Calculated properties

1. half-Heusler LiZnAs (space group F-43m), (110) surface, 12.5 Å film: PET-OMAD-S (machine-learned potential) specific surface energy 0.57 J m-2
2. orthorhombic Mg₂Rh₃Si (space group Cmmm), neutral Mg-site vacancy (V_Mg) (next to 4 Mg, 8 Rh and 2 Si), 36-atom cell: DFT-LDA density of states within about 0.4 eV of the Fermi energy 0.330 states/eV per atom
3. monoclinic Ba₂ZnAgPb₂ (space group C2/m): SevenNet-l3i5 (machine-learned potential) enthalpy of formation -0.45 eV atom⁻¹
4. rhombohedral MgZn₂WO₆ (space group R3), In incorporated on the Zn sublattice (In_Zn) (3-fold site), 1 in 8: HSE06 hybrid DFT (remark: doubtful: it includes the strain energy of another functional's geometry) substitution energy E_sub 1.44 eV
5. Pt3Ni (space group R-3m), (11-20) surface, 4.1 Å film: r2SCAN meta-GGA mean nearest-neighbour (NN) spacing 2.543 angstrom, z_max − z_min of the slab's atomic positions 2.606 angstrom, minimum nearest-neighbour distance 2.303 angstrom
6. tetragonal ScZrN₂ (space group P4/mmm), Mo incorporated on the Sc sublattice (Mo_Sc), 1 in 8: HSE06 hybrid DFT density of states within about 0.4 eV of the Fermi energy 0.222 states/eV per atom
7. rhombohedral SrBi₂SnO₆ (space group R3), neutral Bi-site vacancy (V_Bi) (site 1 of 2), 30-atom cell: r2SCAN meta-GGA maximum local spin moment 0.120 Bohr magnetons
8. rhombohedral Sc₄Zn₃Si (space group R3̄m), (101̄0)-oriented surface, 4.0 Å film: DFT (PBEsol) calculated band gap 0.00 eV
9. Ni₆Zn₂N, (111) thin film, about 12 Å thick (on the ordered crystal's own axes): r2SCAN meta-GGA workfunction 5.29 eV
10. monoclinic Ta₄Ti₃VFe₄ (space group P2/m): DFT (PBEsol) density of states within about 0.4 eV of the Fermi energy 1.031 states/eV per atom, spin polarization ratio near the Fermi energy -0.09 %, G_H 80.61 GPa, polycrystalline Young's modulus (Hill) 214.2 GPa, ω_max(Γ) of the simulation cell 409.1 cm^-1, maximum local spin moment 0.513 Bohr magnetons
11. β-AgGaO₂, (100)-oriented surface, 10.9 Å film: SCAN+rVV10 CBM depth below vacuum 5.32 eV
12. MgAgAs-type TiPtGe: HSE06 hybrid DFT bulk elastic modulus 174 GPa
13. Cd4HgO5 (space group I4/m): OFR2 density of states within about 0.2 eV of the Fermi energy 0.174 states/eV per atom
14. orthorhombic Li₃ClI₂ (space group Imm2), (100)-oriented surface, 4.3 Å film: BEEF-vdW CBM depth below vacuum 2.42 eV
15. CdZn2Te3 (space group Imm2), (010) surface, 13.2 Å film: HSE06 hybrid DFT specific surface energy 0.26 J m-2
16. rhombohedral BaRhCu₂ (space group R3m), (112̄0)-oriented surface, 8.6 Å film: DFT-LDA (remark: doubtful: it includes the strain energy of another functional's geometry) specific surface energy 1.16 J m-2
17. Ta5W5Mo2 (space group C2/m), neutral Ta vacancy (next to 2 Mo, 2 Ta and 4 W), 36-atom cell: r2SCAN meta-GGA density of states within about 0.4 eV of the Fermi energy 0.614 states/eV per atom
18. rhombohedral Ba₆PtAu₂Zn (space group R3), neutral Zn antisite on the Au site (Zn_Au) (next to 1 Zn), 30-atom cell, from the pure elements: HSE06 hybrid DFT (remark: doubtful: it includes the strain energy of another functional's geometry) formation energy 1.32 eV
19. tetragonal Y₆Ag₄AlGa (space group I4/mmm): optB88-vdW (remark: doubtful: it includes the strain energy of another functional's geometry) enthalpy of formation -0.44 eV atom⁻¹
20. cubic In₄SbP₃ (space group P4̄3m): DFT (PBEsol) cell volume per atom 27.6 Å3/atom
21. tetragonal MgSc₅Ni₄ (space group P4/mmm), (110)-oriented surface, 8.9 Å film: DFT-LDA density of states within about 0.2 eV of the Fermi energy 0.784 states/eV per atom
22. WTe2 (space group Pmn21), sheet, 1 layer: r2SCAN meta-GGA (remark: doubtful: it includes the strain energy of another functional's geometry) enthalpy of formation -0.10 eV atom⁻¹
23. BaRhPd2Ga4 (space group R-3m), (11-20) surface, 8.5 Å film: MACE-MPA-0 (machine-learned potential) specific surface energy 0.75 J m-2
24. monoclinic Bi₃AsSe₂ (space group C2/c), neutral Bi-site vacancy (V_Bi) (site 2 of 2), 36-atom cell: r2SCAN meta-GGA (remark: doubtful: the cells may differ in a second way, such as a distortion that only some of them made, so their differences needn't come from the stated change) density of states within about 0.4 eV of the Fermi energy 0.359 states/eV per atom